tetragonal WPt3CuAg (I4/mmm, no. 139) / EAM (force field) / aggregate shear-wave velocity VS 1.747 km/s / θD from the mean sound velocity 238.2 K
tetragonal Ca4Cu8SiGeAs6 (I-42m, no. 121) / MACE-MPA-0 (machine-learned potential) / aggregate shear-wave velocity VS 2.116 km/s / θD from the mean sound velocity 271.4 K
monoclinic Cd2ZnSeSTe (Cm, no. 8) / MACE-MPA-0 (machine-learned potential) / aggregate shear-wave velocity VS 1.698 km/s / θD from the mean sound velocity 185.2 K
tetragonal HfTa3 (P4/mmm, no. 123) / DFT (r2SCAN) / aggregate shear-wave velocity VS 1.804 km/s / θD from the mean sound velocity 227.1 K
monoclinic ScTiPd3Au4 (Cm, no. 8) / PET-MAD-S 1.6 (machine-learned potential) / aggregate shear-wave velocity VS 1.835 km/s / θD from the mean sound velocity 241.2 K
Fe5Pt3PdNi (P4mm) / DFT-PBEsol / aggregate shear-wave velocity VS 2.860 km/s / θD from the mean sound velocity 405.2 K
orthorhombic BaSrCo3O5 (Imm2, no. 44) / rigid-ion Morse (force field) (remark: doubtful: it relaxed to a cell whose proportions differ from the given one's by over 8%) / aggregate shear-wave velocity VS 2.644 km/s / θD from the mean sound velocity 367.6 K
orthorhombic Cs3RbBr4F4 (Amm2, no. 38) / DFT-PBEsol / aggregate shear-wave velocity VS 1.361 km/s / θD from the mean sound velocity 147.6 K